Simulation summary

Mg4Au5Al (space group P4/mmm), neutral Au vacancy (site 1 of 3), 40-atom cell, from the pure elements / DFT (PBEsol) / defect formation enthalpy ΔH_f: 1.23 eV
ScRhNi4 (space group F-43m), Sc_Rh^{0} center, pure-element reservoirs, 24-atom supercell / HSE06 hybrid DFT (remark: doubtful: it includes the strain energy of another functional's geometry) / defect formation enthalpy ΔH_f: -1.10 eV
Y3Zn2Ga (space group P4/mmm), Y_Zn^{0} center, pure-element reservoirs, 24-atom supercell / r2SCAN+D3(BJ) / defect formation enthalpy ΔH_f: 2.27 eV
Si3C (space group P-3m1), V_C^{0} center, in the silicon-rich limit, using a cell of 32 atoms / DFT (PBEsol) / defect formation enthalpy ΔH_f: -0.18 eV
RhCo5Pt2 (space group I4/mmm), neutral Pt-on-Co antisite (next to 8 Co and 4 Pt), 32-atom cell, from the pure elements / MACE-MPA-0 (machine-learned potential) / defect formation enthalpy ΔH_f: -0.21 eV
La2Pd3AuAs4 (space group P-4m2), V_La^{0} center, pure-element reservoirs, 30-atom supercell / HSE06 hybrid DFT (remark: doubtful: it includes the strain energy of another functional's geometry) / defect formation enthalpy ΔH_f: 4.87 eV
Zr5BSn3 (space group P63/mcm), V_Sn^{0} center, pure-element reservoirs, 36-atom supercell / r2SCAN meta-GGA / defect formation enthalpy ΔH_f: 3.68 eV
AgBi2O3F (space group P21/m), V_O^{0} center (next to 3 Bi), pure-element reservoirs, 28-atom supercell / DFT (PBEsol) / defect formation enthalpy ΔH_f: 3.20 eV
RhPtPdSn (space group Pmmm), Pd_Pt^{0} center, pure-element reservoirs, 32-atom supercell / DFT (PBEsol) / defect formation enthalpy ΔH_f: -0.02 eV
HfZrCTe (space group P63mc), neutral Te vacancy, 32-atom cell, from the pure elements / optB88-vdW (remark: doubtful: it includes the strain energy of another functional's geometry) / defect formation enthalpy ΔH_f: 2.69 eV
langasite Ba3Fe3Si2TaO14, Si_i^{0} center, pure-element reservoirs, 46-atom supercell / r2SCAN meta-GGA (remark: not the ground state) / defect formation enthalpy ΔH_f: -1.39 eV
Fe6BGe2 (space group P-62m), Fe_Ge^{0} center, pure-element reservoirs, 27-atom supercell / TM (remark: doubtful: it includes the strain energy of another functional's geometry) / defect formation enthalpy ΔH_f: 1.50 eV
LiAg3I4 (space group I-42m), I_i^{0} center, pure-element reservoirs, 32-atom supercell / HSE06 hybrid DFT (remark: doubtful: it includes the strain energy of another functional's geometry) / defect formation enthalpy ΔH_f: 1.75 eV
ordered In0.25Ga0.75P0.25As0.75 (space group R3m), P_Ga^{0} center (site 2 of 3), pure-element reservoirs, 32-atom supercell / HSE06 hybrid DFT (remark: doubtful: it includes the strain energy of another functional's geometry) / defect formation enthalpy ΔH_f: 2.91 eV
InGa5P3As3 (space group Pmm2), O_i^{0} center, pure-element reservoirs, 24-atom supercell / MACE-MPA-0+D3(BJ) (machine-learned potential) / defect formation enthalpy ΔH_f: -1.46 eV
Mg2Zn2Se3Te (space group Cm), neutral Te vacancy, 32-atom cell, from the pure elements / r2SCAN+D4 (remark: doubtful: it includes the strain energy of another functional's geometry) / defect formation enthalpy ΔH_f: 3.53 eV
SrZnBi2 (space group I4/mmm), V_Sr^{0} center, pure-element reservoirs, 32-atom supercell / optB88-vdW (remark: doubtful: it includes the strain energy of another functional's geometry) / defect formation enthalpy ΔH_f: 2.68 eV
ordered Cd0.75Hg0.25Te (space group P3m1), V_Cd^{0} center (site 2 of 3), pure-element reservoirs, 32-atom supercell / r2SCAN+D3(BJ) / defect formation enthalpy ΔH_f: 2.65 eV
As2Se3 (space group C2/m), neutral As vacancy (3-fold site), 30-atom cell, As-rich / r2SCAN meta-GGA (remark: doubtful: it includes the strain energy of another functional's geometry) / defect formation enthalpy ΔH_f: 1.96 eV
Pd9Sn2Bi (space group P4/mmm), neutral Sn-on-Pd antisite (site 3 of 4), 24-atom cell, from the pure elements / PET-OMAD-S (machine-learned potential) / defect formation enthalpy ΔH_f: 1.35 eV
Cd4SSe2Te (space group Pma2), neutral S-on-Se antisite (site 1 of 2), 32-atom cell, from the pure elements / DFT (PBEsol) / defect formation enthalpy ΔH_f: -0.12 eV
Ti5CN4 (space group I4/mmm), neutral C vacancy, 50-atom cell, from the pure elements / SevenNet-0 (machine-learned potential) / defect formation enthalpy ΔH_f: 0.94 eV
K3TiTa2O9 (space group P-3m1), V_O^{0} center (next to 2 Ta), pure-element reservoirs, 30-atom supercell / SOGGA11 (remark: doubtful: it includes the strain energy of another functional's geometry) / defect formation enthalpy ΔH_f: -0.25 eV
Al3AsSb2 (space group I-4m2), V_As^{0} center, pure-element reservoirs, 54-atom supercell / r2SCAN meta-GGA (remark: doubtful) / defect formation enthalpy ΔH_f: 4.22 eV
H4CoO2Br2 (space group C2/m), neutral Cu interstitial, 27-atom cell, from the pure elements / HSE06 hybrid DFT (remark: doubtful: it includes the strain energy of another functional's geometry) / defect formation enthalpy ΔH_f: 2.14 eV
Ca2Cu3ZnGe4 (space group P-4m2), V_Cu^{0} center (5-fold site), pure-element reservoirs, 30-atom supercell / DFT (PBEsol) / defect formation enthalpy ΔH_f: 0.76 eV
TiSiO4 (space group F-43m), V_Si^{0} center, pure-element reservoirs, 24-atom supercell / r2SCAN+rVV10 (remark: doubtful: it includes the strain energy of another functional's geometry) / defect formation enthalpy ΔH_f: 17.62 eV
Au12CuIn3 (space group Amm2), N_i^{0} center, pure-element reservoirs, 32-atom supercell / vdW-DF3-opt1 (remark: doubtful: it includes the strain energy of another functional's geometry) / defect formation enthalpy ΔH_f: 2.49 eV
CaAu2GaGe (space group P4/nmm), Au_Ca^{0} center, pure-element reservoirs, 30-atom supercell / r2SCAN meta-GGA / defect formation enthalpy ΔH_f: 3.64 eV
Ti6C5F (space group C2/m), V_C^{0} center (site 2 of 3), pure-element reservoirs, 36-atom supercell / MACE-MPA-0 (machine-learned potential) / defect formation enthalpy ΔH_f: 1.78 eV
TiGaAl (space group I41/amd), Ti_Ga^{0} center, pure-element reservoirs, 24-atom supercell / DFT (PBEsol) / defect formation enthalpy ΔH_f: 0.50 eV
MoRu4Al3 (space group I4/mmm), Ru_Mo^{0} center, pure-element reservoirs, 32-atom supercell / r2SCAN+SOC / defect formation enthalpy ΔH_f: 1.64 eV